Computed values

| formula | case | functional | remark | result |
|---|---|---|---|---|
| (111)-oriented Si slab terminated with one Cl per top atom and then given 2.6 F-for-Cl substitutions per nm² | recoil ejection of F from the surface, one trajectory with 6.708 eV imparted along the outward normal to F lying 0.45 Å below the uppermost atom and held to the surface by 1 F-Si bond, 1.15 nm² surface cell at 0 K | r2SCAN molecular dynamics | - | peak restoring force on F 4.25 eV/Å; outward z-displacement of F at max. force 0.45 angstrom; polar angle of the outgoing velocity as the F comes free 0 degrees; in-plane E_k of the F recoil as it escapes the surface 0.00 eV; E_k(slab) when the F gets clear of the surface 0.25 eV; largest displacement of any substrate atom when the fluorine atom breaks free of the surface 0.52 angstrom |
| gaseous MoCp(allyl)(CO) | name: (allyl)(carbonyl)(cyclopentadienyl)molybdenum | G0W0@ωB97X-D3(BJ)//ωB97X-D3(BJ) | not checked against measurements; a ground state's spin is unsure | binding energy of occupied level 19, counted from the highest, with levels of like energy grouped 24.5 eV; binding energy of occupied level 20, counted from the highest, with levels of like energy grouped 27.1 eV; binding energy of occupied level 21, counted from the highest, with levels of like energy grouped 33.3 eV |
| amorphous indium-gallium oxide (1:2 In:Ga) | O atom (bonded to 3 Ga; 2.74 Å from the defect) at an O vacancy holding one H (charge -1; as H on metal; the missing O was bonded to 3 Ga; nearest metals Ga at 1.6 Å, Ga at 2.1 Å, Ga at 2.9 Å, In at 3.1 Å and In at 3.4 Å) | r2SCAN | not checked against measurements; a learned potential made the glass; metals trap two of the electrons, and in HSE06 such forms are almost never as stable as charge +1; includes a lasting rearrangement of the glass; without the cell's charged background, about 0.2 eV higher per unit of positive charge; with the core hole its sign may differ | initial-state O 1s core-level binding energy shift relative to the O average in the defect-free film 0.43 eV; change in the atom's initial-state O 1s binding energy on introducing the defect 0.23 eV |
| 4H-silicon carbide | defect pair of a C-on-Si antisite defect and F on the C site, 4H polytype, charge 0, spin 1/2, on the hexagonal site of Si and the quasi-cubic site of C, about Cs symmetry, nucleus: Si with 4 C at 1.89 to 1.93 Å, 3.02 Å from the atom with the most spin, mean of 2 alike | HSE06 | - | Voronoi spin population of the atom 0.013 electrons; s contribution to the site's PAW-sphere spin magnetisation 0.003 electrons; p contribution to the site's PAW-sphere spin magnetisation 0.004 electrons; integrated d spin density inside the atomic PAW sphere 0.002 electrons |
| a-InGaZnO₄ with 6.9 surface OH sites per nm² | band of the O-H stretch of hydrogen-bonded OH bonded to Ga and In (one mode per cell) at the reacting site before the step O-H* + AlMe3 → O-AlMe2* + CH4, computational cell 1.2 nm² in area | PBEsol | such values missed their lab check in r2SCAN+rVV10; one small patch, and a learned potential made the glass | harmonic vibrational frequency 3112 cm⁻¹ |
| cubic indium(III) oxide | defect pair of W on the In site and Zn on the In site, charge +2, on the In site with 6 O at 2.13 to 2.23 Å, atom: O with 1 W at 1.83 Å and 2 In at 2.37 Å, 1.8 Å from the defect | r2SCAN | - | net Bader charge on O in the ground state -1.13 e; Bader charge difference Δq of O (defective minus pristine crystal) 0.16 e |
| bare Al(111) | ordered monolayer of the phosphonic acid C12H27O3P (R-PO(OH)2 → RPO3* + H2, R = dodecyl), 4.84 molecules per nm², 1 per cell | rev-vdW-DF2 | the molecules pull a cation off the surface, and may etch it | number of gauche dihedrals in the tail chains 0 per cell; average number of bonds anchoring the adsorbate to the surface 3 per molecule; mean molecule–substrate oxygen–aluminum bond distance 1.80 angstrom |
| amorphous gallium-zinc oxide (2:1 Ga:Zn) | Ga atom (neighbours O at 1.84, 1.90 and 1.94 Å; H at 1.56 Å; nearest metal Ga at 2.98 Å; 1.56 Å from the defect) at an O vacancy holding one H (charge +1; as H on metal; the missing O was bonded to 3 Ga; nearest metals Ga at 1.6 Å, Ga at 2.7 Å, Ga at 3.2 Å, Ga at 3.4 Å and Zn at 3.4 Å) | LAK ΔSCF on r2SCAN geometries | not checked against measurements; a learned potential made the glass; without the cell's charged background, about 0.2 eV higher per unit of positive charge | ΔBE(Ga 2p) relative to the Ga mean in the defect-free film -0.07 eV |
| thermal ALD cycle Ni(CO)₄ / purge / (CH₃)₃CNH₂ / purge for Ni on Ni(111) | doses: 10 Pa for 2 s then 100 Pa for 10 s, with 5 s purges | a mean-field microkinetic model on rev-vdW-DF2 (worse than guessing on published processes) | this model missed its lab check; may miss an oxide, with no Hubbard U; the model has no sink for the precursor's carbon, so any that stays limits growth; unlimited, CVD-like growth from an endless supply of gas, with solid C favoured; not yet steady | net GPC (Ni, 400 °C) 78000 atoms/nm² |
| the reaction SiH2I2* → SiH2I* + I* on Si-terminated NbSi2(10-12) precovered with 16.9 Nb per nm² | 1.53 nm² cell | r2SCAN+rVV10//rev-vdW-DF2 | the same calculation in rev-vdW-DF2 missed its lab check on clean surfaces' barriers; the surface itself rearranges; the layer rearranges into a lower form than its reference; an adsorbed state may be short-lived; the layer has a lower arrangement that the search missed; the layer is metastable; no saddle, as the path falls straight to the products; a reactant or product has no intact minimum; further bonds break past the saddle | E_max(proposed path) − E(separately adsorbed products) 4.00 eV |
| amorphous InGaZnO_x (In/Ga/Zn molar ratio 3/1/1) | O atom (bonded to 4 In; 3.89 Å from the defect) at an O vacancy (charge +2; the missing O was bonded to 3 In; nearest metals In at 2.2 Å, In at 2.5 Å, In at 3.1 Å, Ga at 3.5 Å and In at 3.5 Å) | r2SCAN | such values missed their lab check; a learned potential made the glass | ¹⁷O QCC (C_Q) -2.50 MHz; EFG asymmetry parameter η 0.64 |
| amorphous indium-gallium oxide (2:1 In:Ga) | O atom (neighbours Ga at 1.86 Å (which has 4 O), In at 2.25 Å (5 O), In at 2.35 Å (6 O), In at 2.41 Å (6 O); 2.4 Å from the defect) at an O vacancy (charge 0; the missing O was bonded to 1 In and 2 Ga; nearest metals Ga at 1.7 Å, Ga at 2.0 Å, In at 2.4 Å, In at 2.9 Å and Ga at 3.7 Å), broadened by 1 eV, energy scale aligned to the experimental peak of ZnO | r2SCAN with a full core hole | such values missed their lab check; a learned potential made the glass; it may ionize in a larger cell | O K-edge onset energy (σ = 0.25 Mb) 531.20 eV; absorption-weighted mean photon energy ⟨E⟩ at the O K edge from 528 to 548 eV 538.41 eV; X-ray absorption peak energy E_p (O K edge, 1st of 3 peaks) 532.9 eV; O K-edge NEXAFS peak energy (2nd peak out of 3) 539.9 eV; O K-edge absorption peak energy (3rd of 3 peaks) 547.2 eV |